DFT results

Q: What does HSE06+D3(BJ) give for C<sub>6</sub>H<sub>4</sub>ClNO in P2<sub>1</sub> (under 1 GPa) (remark: doubtful)?
A: The direction-averaged hole mass m<sub>h</sub> (harmonic mean) is 8.229 m₀.

Task: estimate the DFT (r2SCAN) result for Sn<sub>2</sub>GeSeTe<sub>2</sub> in P3m1.
Answer: direction-averaged hole mass m<sub>h</sub> (harmonic mean) 0.225 m₀

Q: What does r2SCAN+rVV10 give for Pb3Hg2S5 in R3m?
A: The direction-averaged hole mass m<sub>h</sub> (harmonic mean) is 0.867 m₀.

Q: What does DFT-PBEsol give for TaRbF<sub>6</sub> in R-3m (remark: doubtful)?
A: The direction-averaged hole mass m<sub>h</sub> (harmonic mean) is 4.950 m₀.

Q: What does DFT (r2SCAN) give for GaInLu<sub>2</sub>C<sub>2</sub>O<sub>2</sub> in P3m1?
A: The direction-averaged hole mass m<sub>h</sub> (harmonic mean) is 0.514 m₀, the VRH shear modulus G is 86.70 GPa, the E<sub>VRH</sub> is 219.2 GPa, the single-crystal elastic constant C11 is 300.3 GPa and the single-crystal elastic constant C12 is 77.83 GPa.

Task: estimate the DFT (LDA) result for CH7N7O4 in Pc (+1.2% biaxial strain in the (001) plane) (remark: doubtful).
Answer: direction-averaged hole mass m<sub>h</sub> (harmonic mean) 4.808 m₀

Q: What does DFT (LDA) give for PtSn<sub>2</sub>S<sub>3</sub>Se<sub>3</sub> in P3m1?
A: The direction-averaged hole mass m<sub>h</sub> (harmonic mean) is 1.212 m₀.

Q: What does DFT-PBEsol give for orthorhombic CrYO<sub>3</sub> (under uniaxial strain of +0.8% in the [100] direction) (remark: not the ground state)?
A: The direction-averaged hole mass m<sub>h</sub> (harmonic mean) is 2.191 m₀, the maximum atom-resolved spin moment is 2.729 Bohr magnetons, the ΔE vs. the undeformed cell is 0.439 meV atom⁻¹ and the uniaxial stress σ (positive in tension) is 1.800 GPa.
Experimentally, unstrained CrYO3 (Pnma) has an ordered moment of 2.96 μB (for Cr, 4.2 K).

Task: estimate the SOGGA result for RbBr in R3m.
Answer: direction-averaged hole mass m<sub>h</sub> (harmonic mean) 1.556 m₀

Task: estimate the DFT-PBEsol result for Sc<sub>2</sub>S<sub>3</sub> in Fddd (under biaxial strain of +1.2% in the (001) plane).
Answer: direction-averaged hole mass m<sub>h</sub> (harmonic mean) 0.406 m₀, ΔE vs. the undeformed cell 2.294 meV atom⁻¹ and ⟨σ<sub>∥</sub>⟩ (tension positive) 1.463 GPa

Task: estimate the AM05 result for HgLiCsTe<sub>2</sub> in I-4m2.
Answer: direction-averaged hole mass m<sub>h</sub> (harmonic mean) 0.337 m₀, VRH shear modulus G 11.84 GPa, E<sub>VRH</sub> 29.85 GPa, single-crystal elastic constant C11 46.32 GPa and single-crystal elastic constant C12 5.67 GPa

Q: What does MS1 give for SnGe3Si6 in I-4m2?
A: The direction-averaged hole mass m<sub>h</sub> (harmonic mean) is 0.201 m₀.

Q: What does DFT-PBEsol give for CaC2N2S2 in C2/c (remark: doubtful)?
A: The direction-averaged hole mass m<sub>h</sub> (harmonic mean) is 1.166 m₀.

Q: What does DFT (r2SCAN) give for TlNiAlF6 in P312 (+1.2% biaxial strain in the (0001) plane) (remark: doubtful)?
A: The direction-averaged hole mass m<sub>h</sub> (harmonic mean) is 8.817 m₀.

Task: estimate the DFT-PBEsol result for HgK<sub>2</sub>SiSe<sub>4</sub> in I-42m (constrained to the K<sub>2</sub>HgGeSe<sub>4</sub> lattice).
Answer: direction-averaged hole mass m<sub>h</sub> (harmonic mean) 1.057 m₀, VRH shear modulus G 10.69 GPa, E<sub>VRH</sub> 27.68 GPa, single-crystal elastic constant C11 37.40 GPa and single-crystal elastic constant C12 13.50 GPa

Q: What does r2SCAN+rVV10 give for SnPbS<sub>2</sub> in Amm2?
A: The direction-averaged hole mass m<sub>h</sub> (harmonic mean) is 0.212 m₀.